DFT results

Ga₂CuCa₂ (C2/m) by r2SCAN → L* value 80, a* 1, b* 3, CIE 1976 a,b chroma 3
ordered ScMg₀.₅Zn₁.₅ (P-3m1) by r2SCAN → L* value 74, a* 0.00, b* 0.00, CIE 1976 a,b chroma 0.00
BiTiSb (Fmmm) by r2SCAN → L* value 80, a* 1, b* -1, CIE 1976 a,b chroma 1
Mg6Cu16Si7-type Ni₁₆Zr₆Ge₇ by r2SCAN → L* value 78, a* 1, b* 5, CIE 1976 a,b chroma 5
In₄Rh₂YSr (Amm2) by r2SCAN → L* value 75, a* 5, b* -1, CIE 1976 a,b chroma 5
AgTi₂ZrC (P4/mmm) by r2SCAN → L* value 77, a* -1, b* 1, CIE 1976 a,b chroma 2
AgZn (Cmcm) by r2SCAN → L* value 86, a* 3, b* 7, CIE 1976 a,b chroma 8
Pd₃RhSb₂ (Ibam) by r2SCAN → L* value 79, a* 1, b* 8, CIE 1976 a,b chroma 8